Calculated properties

Crystal & Case & Theory & Remark & Result \\
\hline
Sb in place of Si at the interface of SiO2 on Si(111), abrupt model & 1.95×10¹⁴ per cm² & r2SCAN & a nearly equal site gives another shift; an idealized interface; this method failed its lab check & impurity energy at the interface relative to the Si interior -0.04 eV \\
Ga_Si at the CaF2/Si(111) heterointerface & 1.95 x 10^14 cm^-2 & r2SCAN & a nearly equal site gives another shift; an idealized interface; this method failed its lab check & impurity energy at the interface relative to the Si interior -0.06 eV \\
SiO2/Si0.75Ge0.25(001) heterojunction with an interfacial F interstitial & 1.66 x 10^14 cm^-2 & HSE06 & another sort of site lies lower; a lone dopant may differ; an idealized interface; this method failed its lab check & E(solute at interface) − E(solute in bulk Si0.75Ge0.25) -1.45 eV \\
substitutional Pb on Ge or Si sites at the Si0.5Ge0.5/Si(111) interface & 1.95 x 10^14 cm^-2 & HSE06 & the alloy is an ordered stand-in & impurity energy at the interface relative to the Si interior -0.05 eV; E(solute at interface) − E(solute in bulk Si0.5Ge0.5) -0.08 eV; partition energy ΔE_part (Si0.5Ge0.5 − Si) 0.02 eV; band line-up shift (Si0.5Ge0.5 minus Si) -0.01 eV \\
substitutional B on Ge or Si sites at the Si0.5Ge0.5/Si(110) interface & 1.19 x 10^14 cm^-2 & HSE06 & the alloy is an ordered stand-in & impurity energy at the interface relative to the Si interior -0.25 eV; E(solute at interface) − E(solute in bulk Si0.5Ge0.5) 0.09 eV; partition energy ΔE_part (Si0.5Ge0.5 − Si) -0.34 eV \\
Ge substituting for Al or Ga at the Al0.25Ga0.75As/GaAs(001) interface & 1.56 x 10^14 cm^-2 & r2SCAN & - & E(solute at interface) − E(solute in bulk GaAs) -0.02 eV; E(solute at interface) − E(solute in bulk Al0.25Ga0.75As) -0.01 eV; impurity energy difference (Al0.25Ga0.75As bulk minus GaAs bulk) -0.02 eV \\
B in place of Si at the interface of NiSi(010) on Si(001) & 0.84×10¹⁴ per cm² & r2SCAN & an idealized interface; this method failed its lab check & impurity energy at the interface relative to the Si interior -1.07 eV; E(solute at interface) − E(solute in bulk NiSi) -1.47 eV; ΔSBH for electrons (doped − undoped) 0.05 eV \\
PtSi(110)/Si0.5Ge0.5(111) interface with B substituted for Ge or Si & 1.25 x 10^14 cm^-2 & HSE06 & an idealized interface; the same calculation in r2SCAN failed its lab check & E(solute at interface) − E(solute in bulk Si0.5Ge0.5) -0.66 eV; E(solute at interface) − E(solute in bulk PtSi) -1.02 eV; impurity energy difference (PtSi bulk minus Si0.5Ge0.5 bulk) 0.36 eV \\
Al in place of Si at the interface of NiSi2(111) on Si(111), type A & 1.95×10¹⁴ per cm² & r2SCAN & an idealized interface; this method failed its lab check & impurity energy at the interface relative to the Si interior -1.54 eV; E(solute at interface) − E(solute in bulk NiSi2) 0.43 eV; partition energy ΔE_part (NiSi2 − Si) -1.97 eV; ΔSBH for electrons (doped − undoped) 0.08 eV \\
As substituting for Si at the TiSi(111)/Si(001) interface & 1.12 x 10^14 cm^-2 & r2SCAN & an idealized interface; this method failed its lab check & impurity energy at the interface relative to the Si interior -0.90 eV; E(solute at interface) − E(solute in bulk TiSi) -0.63 eV; partition energy ΔE_part (TiSi − Si) -0.27 eV; ΔSBH for electrons (doped − undoped) -0.01 eV \\
H interstitial at the NiGe/Ge interface with NiGe(212) ∥ Ge(001) & 1.55 x 10^14 cm^-2 & HSE06 & the contact is strongly strained; an idealized interface; the same calculation in r2SCAN failed its lab check & impurity energy at the interface relative to the Ge interior -1.59 eV; E(solute at interface) − E(solute in bulk NiGe) -0.58 eV; partition energy ΔE_part (NiGe − Ge) -1.01 eV \\
Cl as an interstitial at the interface of Sc3Si5(11-20) on Si(001) & 1.12×10¹⁴ per cm² & r2SCAN & another sort of site lies lower; a lone dopant may differ; an idealized interface; this method failed its lab check & impurity energy at the interface relative to the Si interior -3.41 eV; E(solute at interface) − E(solute in bulk Sc3Si5) -1.54 eV; partition energy ΔE_part (Sc3Si5 − Si) -1.87 eV; ΔSBH for electrons (doped − undoped) 0.06 eV \\